Simulation summary

crystal & symmetry & case & method & remark & result \\
\hline
Mg$_{2}$InSbN$_{4}$ & Pmn2$_{1}$ & hole-type charge carriers & HSE06+SOC & - & thermoelectric power (TEP) at 600 K with doping of 1e+18 per cubic centimetre 712 uV/K; thermoelectric power (TEP) at 600 K with doping of 1e+19 per cubic centimetre 515 uV/K; thermoelectric power (TEP) at 600 K with doping of 1e+20 per cubic centimetre 324 uV/K; thermoelectric power (TEP) at 600 K with doping of 1e+21 per cubic centimetre 164 uV/K \\
rubidium uranium iridium oxide Rb$_{2}$U$_{3}$IrO$_{12}$ & R$\bar{3}$m & - & r²SCAN & - & magnitude of the Ir quadrupole coupling constant 504 MHz; highest nuclear quadrupole resonance frequency of iridium 252 MHz \\
YFeC & Imma & - & r2SCAN+SOC & - & μ$_{orb}$ of Y (spins ∥ c) -0.026 μ_B; Fe orbital magnetic moment (spin quantization axis along a) 0.048 μ_B \\
intermetallic BaMg$_{2}$Pb$_{2}$ & P4/nmm & conduction electrons & r2SCAN+SOC & The undoped crystal's own electrons and holes change the coefficient by 10 μV/K or more up to 10²⁰ per cm³ at 300 K, up to 10²¹ at 600 K and up to 10²¹ at 900 K, and the second set's often at heavier doping and lower temperature too. Those values hang on the overlap, and on giving electrons and holes the same relaxation time. r2SCAN can close a real gap. HSE06 gives these bands no gap & thermoelectric power (TEP) at 300 K with doping of 1e+18 per cubic centimetre -18 uV/K; thermoelectric power (TEP) at 300 K with doping of 1e+19 per cubic centimetre -18 uV/K; thermoelectric power (TEP) at 300 K with doping of 1e+20 per cubic centimetre -14 uV/K; thermoelectric power (TEP) at 300 K with doping of 1e+21 per cubic centimetre -2 uV/K \\
MgGe2O5 & P-1 & Al on Ge's site, site 1b at 0 0 0.5, in the growth that favours it most & r2SCAN with HSE06 band edges & further charges may be stable & E$_{form}$ (E$_{F}$ at midgap) 0.51 eV \\
Co3IrPt4 & Pmma & - & r²SCAN & - & Ir-site V$_{zz}$ -5.60 ×10²¹ V/m²; EFG asymmetry parameter η at the Ir site 0.22; magnitude of the Ir quadrupole coupling constant 111 MHz; highest nuclear quadrupole resonance frequency of iridium 55.7 MHz \\
intermetallic La$_{3}$Au$_{3}$Bi$_{4}$ & I$\bar{4}$3d & interstitial bismuth ($\mathrm{Bi_{i}}$) & HSE06 & - & transition level ε(+3/+2) measured from the VBM 0.25 eV; transition level ε(+3/+2) measured down from the CBM 0.52 eV; transition level ε(+2/+1) measured from the VBM 0.38 eV; transition level ε(+2/+1) measured down from the CBM 0.39 eV \\
MnGeON & P4/nmm & - & r2SCAN+SOC & - & Mn orbital magnetic moment (spin quantization axis along a) 0.001 μ_B \\
Ce2YbPdPt2Sn3 & Amm2 & - & r²SCAN & - & EFG asymmetry parameter η at the Pd site 0.75; highest nuclear quadrupole resonance frequency of palladium 5.55 MHz; Pt-site V$_{zz}$ 40.3 ×10²¹ V/m²; EFG asymmetry parameter η at the Pt site 0.09 \\
intermetallic NiIr$_{3}$ & C2/m & - & r2SCAN+SOC & - & MAE per unit volume 1.41 MJ/m³; MCA energy 0.47 meV per magnetic atom; μ₀H_K 16 T; dimensionless magnetic hardness (κ) 5.89; upper bound on (BH)_max 10 kJ/m³ \\
intermetallic CaPdAuGa$_{2}$ & I$\bar{4}$m2 & 197Au Mössbauer resonance & r²SCAN & - & quadrupole splitting ΔE$_{Q}$ of Au 0.85 mm/s; Au-site V$_{zz}$ 7.97 ×10²¹ V/m²; EFG asymmetry parameter η at the Au site 0.00 \\
potassium bismuth fluoride K$_{3}$BiF$_{7}$ & Cm & - & r²SCAN & - & average electron effective mass 27.00 mₑ \\